HSE06 run on m-HfO2, sodium-for-hafnium substitution (Na_Hf), -2 charge state, S = 1/2, symmetry close to C1 (remark: this charge is never the stable one) finished: spin population summed over all Hf atoms = -0.02 electrons, spin population summed over all Na atoms = 0.01 electrons, spin population summed over all O atoms = 1.01 electrons